DFT results

Task: estimate the r2SCAN with a full core hole result for an O atom (neighbours Zn at 1.95 Å (which has 4 O), Zn at 1.98 Å (4 O), In at 2.13 Å (5 O), In at 2.28 Å (5 O); 2.48 Å from the defect) at an O vacancy (charge 0; the missing O was bonded to 2 In and 2 Zn; nearest metals Zn at 1.7 Å, In at 1.9 Å, In at 2.3 Å, Zn at 2.3 Å and Zn at 2.9 Å) in amorphous In-Zn oxide (In:Zn = 1:5) (1 eV broadening, energy scale calibrated to ZnO's measured peak) (remark: not checked against measurements; a learned potential made the glass; it may ionize in a larger cell).
Answer: σ_peak (O K-edge absorption, 1st of 2 peaks) 1.08 Mb and absolute height of the 2nd of 2 peaks in the oxygen K-edge absorption spectrum 0.45 Mb

Q: What does DFT-HSE06 give for extra O atom at an interstitial site near the amorphous HfO2/amorphous In2O3 interface (1.7 Å into the amorphous HfO2 from interface 2, bonded to 2 In + 1 O at charge +2, bonded to 2 Hf + 1 In at charge -2, Fermi level at the VBM of amorphous In2O3, against O2 molecules) (remark: one site in one model; its depth differs with its charge; not checked against measurements)?
A: The E_f (q = +1) is -0.56 eV.